DFT results

- wz-CoO(0001) with 5.7 bridging OH nm⁻², as a model of the native oxide on cobalt, bis(ethylcyclopentadienyl)ruthenium adsorbed on a full inhibitor layer of acetylacetone (enol) (bound by Hacac + OH* → C5H7O2* + H2O; 2.8 per nm²), less one molecule per cell,, A = 1.40 nm² per cell: rev-vdW-DF2//r2SCAN+rVV10 (remark: not checked against measurements; this method nearly closes the oxide's gap) non-dissociative adsorption energy (negative if bound) -0.70 eV
- gaseous InH(OEt)⁺, cation of: ethoxohydridoindium: ωB97M-V//ωB97X-D3(BJ) lowest-energy spin multiplicity 1
- Cu (copper) [Fm-3m, no. 225], Si-Cl complex formed by replacing two Cu atoms with one Si and one Cl, 108 atoms in the defect-free supercell: RPBE on rescaled r2SCAN geometries (remark: the same calculation in r2SCAN missed its lab check on indium's pairs in Cu and Ag) binding energy of the lowest-energy configuration found (positive = attractive) 0.074 eV
- reaction Me-amd* → CH3NC(CH3)NCH2* + H* on Ir(111), Me-amd: N,N'-dimethylacetamidinate: harmonic transition-state theory on optB88-vdW//rev-vdW-DF2 (remark: the same calculation in rev-vdW-DF2 missed its lab check on barriers) log10 of the forward rate coefficient in s⁻¹ at 200 °C 5.5, log10 of the forward rate coefficient in s⁻¹ at 300 °C 6.8, log10 of the forward rate coefficient in s⁻¹ at 400 °C 7.7, 300 °C reverse rate constant per site at unit coverages, log10(k/s⁻¹) 3.6
- fluorinated beta-Ga2O3(010), 11.6 F/nm², ligand transfer F* + NbCl5 → Cl* + NbFCl4, which hands Cl to a top Ga atom (originally bonded to 3 F and 2 O), surface area of 1.37 nm² per cell: r2SCAN+rVV10 (remark: the ligand ends on another atom; the surface is metastable, as it has a lower form) Cl-Ga distance in the product between the atoms that were meant to bond 3.56 Å
- gaseous ReO2⁻, triplet, anion of: rhenium dioxide: B2GP-PLYP-D3(BJ)//ωB97X-D3(BJ) (remark: the singlet is spin-contaminated, so the true gap is probably about twice this) ΔE(triplet → singlet) excluding zero-point energy 0.28 eV
- homogeneous gas reaction WF6 + CH3 → WF5 + CH3F (abstraction route): transition-state theory with Eckart tunneling on ωB97M-V//ωB97X-D3(BJ) (remark: not checked against measurements; strong spin-orbit coupling is left out) log10 rate constant (cm3 molecule-1 s-1, 100 °C, high-P limit) -21.1, log10 rate constant (cm3 molecule-1 s-1, 200 °C, high-P limit) -19.1, log10 rate constant (cm3 molecule-1 s-1, 300 °C, high-P limit) -17.7, log10 rate constant (cm3 molecule-1 s-1, 400 °C, high-P limit) -16.7
- α-quartz SiO2(0001) with a surface concentration of geminal silanols of 9.7 × 10¹⁴ cm⁻², ordered monolayer of the silanetriol C11H26O4Si (O-H* + R-Si(OH)3 → O-Si(OH)2R* + H2O, R = 11-hydroxyundecyl), molecular coverage 3.25 nm⁻², 2 per periodic cell: BEEF-vdW on rev-vdW-DF2 geometries (remark: not checked against measurements; the silanes aren't cross-linked; includes a rearrangement of the surface) monolayer formation energy per molecule from the uncoated substrate and the vapor (negative values favorable) -0.94 eV
- Al(CH3)2Cl adsorbed on the Al/Sc-terminated Al3Sc(111) surface: rev-vdW-DF2 (remark: some starts fell apart, so it may be short-lived) shortest Al(adsorbate)–Al(surface) bond length 2.93 Å, shortest Al-Sc distance (adsorbate Al, surface Sc) 3.22 Å, shortest Cl-Sc distance (adsorbate Cl, surface Sc) 2.55 Å, intramolecular Al–C bond length of the adsorbed species 1.98 Å, intramolecular Al–Cl bond length of the adsorbed species 2.29 Å
- amorphous indium gallium zinc oxide with an atomic ratio of In:Ga:Zn = 5:1:6, In atom (bonded to 5 O; 3.45 Å from the defect) at an O vacancy holding one H (charge +1; as H on metal; the missing O was bonded to 1 In, 1 Ga and 1 Zn; nearest metals Ga at 1.8 Å, In at 2.0 Å, Zn at 2.8 Å, In at 3.4 Å and Zn at 3.7 Å): r2SCAN (remark: not checked against measurements; a learned potential made the glass; without the cell's charged background, about 0.2 eV higher per unit of positive charge; with the core hole its sign may differ) initial-state contribution to the In 1s binding energy shift from the average over In atoms in the defect-free film -0.01 eV, defect-induced initial-state shift in the In 1s binding energy of the same atom 0.04 eV
- an O dangling bond (backed by two Hf) near the interface of amorphous HfO2 on monolayer MoS2, 1.2 Å into the amorphous HfO2 from interface 1: TASK (remark: one site in one model; shallow levels aren't counted) energetically favoured defect charge q throughout the energy gap of single-layer MoS2 -1 e
- surface reaction Al(CH3)2ClF* → Al(CH3)2F* + Cl* on the Al-terminated γ-TiAl(110) surface: rev-vdW-DF2 (remark: this method puts whole depositions too far uphill) reaction energy relative to isolated adsorbed species, without coadsorbate interactions 0.19 eV
- isolated neutral Ne–Hg atom pair, lowest-energy electronic solution found, classical scattering integral over the repulsive part of the pair potential, energy as ECM: scalar-relativistic MP2 (remark: not checked against measurements) momentum-transfer cross section at 100 eV 3.73 Å², momentum-transfer cross section at 300 eV 2.22 Å², momentum-transfer cross section at 1000 eV 1.13 Å², momentum-transfer cross section at 3000 eV 0.558 Å²
- H_i near the Al2O3/GaN(0001) interface, 4.6 Å into the amorphous Al2O3 from interface 2, the N face, (000-1), of GaN against Al2O3, bonded to 1 O at charge +1, bonded to 1 Al at charge -1, Fermi level at the VBM of GaN, against H2 molecules: r2SCAN (remark: one site in one model; not checked against measurements) E^f (q = 0) 2.33 eV, E^f (q = -1) 2.94 eV
- dissociation of adsorbed CH3NCH2 into adsorbed CH2NCH2 and H on the Ni/Si-terminated NiSi(111) surface: r2SCAN+rVV10//rev-vdW-DF2 (remark: not checked against measurements) reaction energy relative to isolated adsorbed species, without coadsorbate interactions -0.18 eV
- CuAl2 (copper dialuminide) [I4/mcm, no. 140], I bound to the Cu vacancy, I with 3 Cu and 10 Al neighbors, one Al leaving its site to form the antisite Al_Cu: r2SCAN Bader charge on I -0.76 e, volume of the I atom's Bader basin 26.2 Å^3
- the Al adatom on Al-terminated CsCl-type RhAl(100), ideal cut, lowest-energy termination: RPBE (remark: not checked against measurements; uses lower magnetic states in which it wasn't relaxed; this ideal face wouldn't be stable in equilibrium) effective formation energy (stoichiometric bulk reference, 300 °C) 0.15 eV
- hydroxylated monoclinic HfO2(-111), with 2.3 terminal OH and 2.3 bridging OH per nm², Cl atom (in ClHHfO; bonded to Hf) of the adsorbed product of the step (O)2HfCl2* + H2O → (O)2HfCl(OH)* + HCl (earlier: HfCl4 binds at O-H and loses Cl as HCl, then the grafted group loses Cl as HCl to another O-H), coverage 0.76 per nm²: r2SCAN ΔSCF on r2SCAN+rVV10 geometries (remark: its lab check passed, but had no case like this; the product may have lower forms) Cl 2p3/2 BE (vs. E_vac of the adsorbate-free surface, one-point calibration to experiment) 204.32 eV
- isolated neutral C–Al atom pair, lowest-energy electronic solution found, head-on encounter, energy as ECM: scalar-relativistic r2SCAN (remark: not checked against measurements) minimum approach distance at an energy of 1000 eV 0.2804 Å, minimum approach distance at an energy of 3000 eV 0.1537 Å
- gaseous GeCl2(NH3): PBE0-D3(BJ) r(Ge-Cl) between the central atom and the ligand 2.247 Å, r(Ge-N) between the central atom and the ligand 2.181 Å, partial charge on the central Ge from IAO population analysis 0.54 e, Bader charge of the central Ge atom 1.13 e
- a free-standing (100) film of 8 cation layers cut from polar orthorhombic (Pca21) Hf0.5Zr0.5O2, polar axis c, Hf and Zr in alternate planes, with 2 H2O taken up on each face per 26 Å² cell: r2SCAN+rVV10 (remark: not checked against measurements) cation-plane spacing d(1–2), numbered inwards from the face at the positive end of the polarisation 2.647 Å, cation-plane spacing d(2–3), numbered inwards from the face at the positive end of the polarisation 2.627 Å, cation-plane spacing d(3–4), numbered inwards from the face at the positive end of the polarisation 2.626 Å, cation-plane spacing d(4–5), numbered inwards from the face at the positive end of the polarisation 2.625 Å, cation-plane spacing d(5–6), numbered inwards from the face at the positive end of the polarisation 2.626 Å, cation-plane spacing d(6–7), numbered inwards from the face at the positive end of the polarisation 2.628 Å
- polar Pca2₁ phase of ZrO2 with 3.12 cat.% Al and F on 1.56% of anion sites, stress-free, one Zr31AlO63F SQS, most favourable unconstrained ferroelectric reversal path identified in a cell of 32 f.u.: r2SCAN+rVV10 (remark: not checked against measurements) energy barrier to polarisation reversal, ΔEb 31.5 meV per formula unit
- SiH4 adsorbed on hydroxylated α-Al2O3(0001), with 5.1 terminal OH and 5.1 bridging OH per nm², adsorbed as the whole molecule, 0.73 per square nanometre: HSE06-D3//r2SCAN+rVV10 (remark: not checked against measurements) ΔE_ads (negative means binding) -0.33 eV
- NH2/NH-terminated amorphous Si3N4 (4.3 NH2/nm², 4.3 NH/nm²), reaction [C5H7O2]* + Hf(OiPr)4 → OiPr* + [C5H7O2]Hf(OiPr)3 (Hf(OiPr)4 = tetraisopropoxohafnium) at a full inhibitor layer of acetylacetone (enol) (bound by Hacac + NH2* → C5H7O2* + NH3; 3.4 per nm²), less one molecule per cell,, A = 1.16 nm² per cell: r2SCAN+rVV10 (remark: one patch of a glass that a learned potential made; the slab has a lower form) partial charge of the reacting Si atom at the transition state from Bader analysis 3.11 e, partial charge of the reacting Hf atom at the transition state from Bader analysis 2.62 e